Computed values

Task: estimate the PBEsol result for Ga3B3As4Sb2 in P3m1 (-3.6% (0001) biaxial strain).
Answer: energy relative to the unstrained cell 25.12 meV/atom and mean in-plane stress, positive in tension -5.965 GPa

Task: estimate the rev-vdW-DF2 result for Ti4PtS10 in C2/m (+3% biaxial strain in the (001) plane).
Answer: energy relative to the unstrained cell 14.07 meV/atom and mean in-plane stress, positive in tension 4.010 GPa

Q: What does MACE-MPA-0+D3(BJ) (machine-learned potential) give for ordered In0.875Ga0.125P0.625Sb0.375 in R3m (-0.75% (0001) biaxial strain)?
A: The energy relative to the unstrained cell is 1.051 meV/atom and the mean in-plane stress, positive in tension is -0.803 GPa.

Q: What does LDA give for PbSn2Mg2Te5 in I4mm (+3% [110] uniaxial strain)?
A: The energy relative to the unstrained cell is 9.556 meV/atom and the uniaxial stress, positive in tension is 3.283 GPa.

Task: estimate the GFN1-xTB (tight binding) result for rhombohedral graphite (carbon) (-1.5% [11-20] uniaxial strain).
Answer: energy relative to the unstrained cell 6.603 meV/atom and uniaxial stress, positive in tension -16.63 GPa

Q: What does r2SCAN give for Sc5Pt4Li in P4/mmm (-2.4% biaxial (001) strain at constant perpendicular cell length) (remark: doubtful)?
A: The energy relative to the unstrained cell is 20.19 meV/atom.

Q: What does Stillinger-Weber (force field) give for ordered Hg0.6Zn0.4S in I-4m2 (+0.5% [001] uniaxial strain)?
A: The energy relative to the unstrained cell is 0.096 meV/atom and the uniaxial stress, positive in tension is 0.272 GPa.

Task: estimate the r2SCAN result for tungstia in P-421m (-1.6% [001] uniaxial strain).
Answer: energy relative to the unstrained cell 1.433 meV/atom and uniaxial stress, positive in tension -1.611 GPa

Q: What does SevenNet-l3i5 (machine-learned potential) give for Fe2CoPd9 in P4/mmm (shear strain of +2.25% between the [001] and [100] directions)?
A: The energy relative to the unstrained cell is 2.351 meV/atom and the shear stress is 2.266 GPa.

Q: What does PET-MAD-S 1.6 (machine-learned potential) give for ordered Zr0.25Ti0.75O2 in Pm (+2.4% [010] uniaxial strain)?
A: The energy relative to the unstrained cell is 6.765 meV/atom and the uniaxial stress, positive in tension is 7.348 GPa.

Q: What does r2SCAN give for ordered Hf0.5Zr0.5O2 in I41/a (-1% (001) biaxial strain)?
A: The energy relative to the unstrained cell is 4.599 meV/atom and the mean in-plane stress, positive in tension is -6.244 GPa.

Task: estimate the PET-OMat-S (machine-learned potential) result for GST-124 in R-3m (+3% (0001) biaxial strain).
Answer: energy relative to the unstrained cell 6.278 meV/atom and mean in-plane stress, positive in tension 1.107 GPa

Q: What does BEEF-vdW give for ordered Ga0.5Al0.5Bi in Pmm2 (+3% biaxial (001) strain at constant perpendicular cell length) (remark: doubtful)?
A: The energy relative to the unstrained cell is 13.55 meV/atom.

Q: What does MACE-MPA-0 (machine-learned potential) give for ordered Ga0.8Al0.2As in I-4 (+0.5% (001) biaxial strain)?
A: The energy relative to the unstrained cell is 0.318 meV/atom and the mean in-plane stress, positive in tension is 0.432 GPa.

Q: What does PET-MAD-S 1.6+D3(BJ) (machine-learned potential) give for 36H-SiC in P3m1 (+6.75% shear strain between [0001] and [11-20])?
A: The energy relative to the unstrained cell is 21.79 meV/atom and the shear stress is 10.26 GPa.

Q: What does PBEsol give for PbSnSeTe in Pmm2 (-1.2% biaxial strain in the (001) plane)?
A: The energy relative to the unstrained cell is 2.519 meV/atom and the mean in-plane stress, positive in tension is -1.156 GPa.

Q: What does r2SCAN+rVV10 give for C10H14O4Pt in P-1 (-1% (001) biaxial strain)?
A: The energy relative to the unstrained cell is 0.142 meV/atom and the mean in-plane stress, positive in tension is -0.308 GPa.

Task: estimate the MACE-MPA-0 (machine-learned potential) result for Ba2Ag4In3Ga in P-4m2 (+1% uniaxial strain along [110], other dimensions held).
Answer: energy relative to the unstrained cell 0.386 meV/atom and uniaxial stress, positive in tension 0.446 GPa

Task: estimate the PET-MAD-S 1.6 (machine-learned potential) result for Mg6Pd8SbAs in P2/m (+1% biaxial strain in the (001) plane).
Answer: energy relative to the unstrained cell 1.806 meV/atom and mean in-plane stress, positive in tension 1.801 GPa

Task: estimate the PBEsol result for ordered Mg0.5Zn0.5O in Cm (-0.8% (001) biaxial strain).
Answer: energy relative to the unstrained cell 0.923 meV/atom and mean in-plane stress, positive in tension -1.429 GPa

Task: estimate the PET-OMat-S (machine-learned potential) result for ordered Ge3Sn0.5Si1.5C3 in Pm (-1% (001) biaxial strain).
Answer: energy relative to the unstrained cell 3.092 meV/atom and mean in-plane stress, positive in tension -3.461 GPa

Task: estimate the PBEsol result for scheelite-type yttrium vanadate (-1.5% [001] uniaxial strain).
Answer: energy relative to the unstrained cell 1.476 meV/atom and uniaxial stress, positive in tension -2.585 GPa

Task: estimate the MS-PBEl result for ordered Cd0.25Hg0.75S0.5Te0.5 in R3m (+2% [1-100] uniaxial strain).
Answer: energy relative to the unstrained cell 1.312 meV/atom and uniaxial stress, positive in tension 0.763 GPa

Q: What does MS-PBEl give for ordered AgAlS1.5Te0.5 in C2 (uniaxial ε_[001] = +1.6%, ε_⊥ = 0)?
A: The energy relative to the unstrained cell is 1.241 meV/atom and the uniaxial stress, positive in tension is 1.112 GPa.